DFT results

AgBa2Ga3In4 in No. 115 by DFT (r2SCAN) -> V/N 26.4 A^3/atom
AcN5Si3 in No. 19 by DFT (r2SCAN) -> occupation n_6d per Ac atom 1.2, occupied Ac 6d band centre relative to the VBM -2.49 eV, occupation n_5f per Ac atom 0.4, occupied Ac 5f band centre relative to the VBM -2.43 eV, occupation n_3p per Si atom 1.1, occupied Si 3p band centre relative to the VBM -4.96 eV
Hf2LaLiN4 in No. 63 by r2SCAN shifted to the HSE06 gap -> theoretical absorption onset energy minus bandgap 0.75 eV, direct absorption edge (α = 10 μm⁻¹) 2.45 eV, linear absorption coefficient (direct transitions, 589 nm) 5.3 per μm, theoretical maximum power conversion efficiency of a 0.5 μm thick solar cell from direct absorption 13.6 %
Ca2GaInO5 in No. 36 by DFT (r2SCAN) -> hole effective mass along c 0.94 m_e, hole eff. mass (a direction) 3.1 m_e
Ag8AuCa3 in No. 160 by DFT (r2SCAN) -> volume-normalized absorption cross section of a small nanosphere in water (400–700 nm) 45 μm²/μm³, volume-normalized absorption cross section of a small nanosphere in water (700–1350 nm) 3.0 μm²/μm³
Ca2Rh2Sn3 in No. 12 by DFT (r2SCAN) -> K_0 79 GPa
Hf2CoCuSn2 in P3m1 by DFT (r2SCAN) -> Co–Sn nearest-neighbor distance 2.59 Å, Cu–Sn nearest-neighbor distance 2.60 Å, Hf–Co nearest-neighbor distance 2.66 Å, Hf–Cu nearest-neighbor distance 2.72 Å
CuNiMnS4 in Imma by DFT (r2SCAN) -> occupation n_3d per Cu atom 9.6, occupied Cu 3d band center relative to the Fermi level -2.71 eV, occupation n_3d per Ni atom 8.5, occupied Ni 3d band center relative to the Fermi level -2.83 eV, occupation n_3d per Mn atom 5.3, occupied Mn 3d band center relative to the Fermi level -3.73 eV
O12Pu3SrTl2 in No. 12 by DFT (r2SCAN) -> ΔE_hull 96 meV per atom, atomization energy per atom 5.09 eV atom⁻¹, ρ_calc 7.82 g/cm³, E_form (SOC) -2.389 eV atom⁻¹
CuFe4Zn4 in No. 139 by DFT (r2SCAN) -> Fe 3d contribution to N(E_F) in states per eV per Fe atom 0.58, Cu 3d contribution to N(E_F) in states per eV per Cu atom 0.084, Zn 3d contribution to N(E_F) in states per eV per Zn atom 0.010
PaSc3Se8Tl3 in No. 166 by r2SCAN+rVV10 -> ΔE_hull 21 meV per atom, atomization energy per atom 4.68 eV atom⁻¹, ρ_calc 6.39 g/cm³, E_form (SOC) -1.442 eV atom⁻¹
Na6Se7Sn2 in No. 15, Mössbauer hyperfine parameters of 119Sn by r2SCAN+rVV10 -> Sn isomer shift δ (vs. CaSnO3 or SnO2) 1.49 mm/s, Mössbauer quadrupole splitting of tin -0.65 mm/s, electric field gradient V_zz at Sn 7.75 ×10²¹ V/m², tin electric field gradient (EFG) asymmetry parameter 0.16
Y2Pd4In3 in Cmce by DFT (r2SCAN) -> R(450 nm) 45 %, R(550 nm) 52 %, R(633 nm) 59 %, R(650 nm) 60 %
CaNi4Y in No. 216 by DFT (r2SCAN) -> total magnetic moment per atom 0.05 μB/atom
BiPtZr6 in No. 200 by DFT (r2SCAN) -> imaginary dielectric function ε_2 (interband only) at 3 eV 9.2, imaginary dielectric function ε_2 (interband only) at 5 eV 8.0
Co2La6Rh in No. 162 by r2SCAN+rVV10 -> occupation n_5d per La atom 2.2, occupied La 5d band center relative to the Fermi level -1.67 eV, occupation n_4f per La atom 0.2, occupied La 4f band center relative to the Fermi level -1.63 eV, occupation n_3d per Co atom 8.0, occupied Co 3d band center relative to the Fermi level -1.66 eV